According to r2SCAN+rVV10, vacancy-compensated Cd-doped Pca2₁ HfO2, Cd on 9.38% of cation sites and vacancies on 4.69% of O sites (zero stress, one Hf29Cd3O61 special quasirandom structure (SQS)) has a mean BEC of Cd of 2.50 e, a mean BEC of Hf of 5.14 e and a mean BEC of O of -2.56 e.